Calculated properties

| compound | case | theory | remark | C_Q(¹⁷O) [MHz] | EFG asymmetry parameter η |
|---|---|---|---|---|---|
| low-density a-InGaZnO₄ (ρ = 4.75 g/cm³) | O atom (bonded to 3 In; 3.14 Å from the defect) at an O vacancy (charge +2; the missing O was bonded to 2 In and 1 Zn; nearest metals In at 2.2 Å, Zn at 2.3 Å, In at 2.4 Å, Ga at 3.2 Å and In at 3.5 Å) | DFT-r2SCAN | such values missed their lab check; a learned potential made the glass; includes a lasting rearrangement of the glass | 5.80 | 0.62 |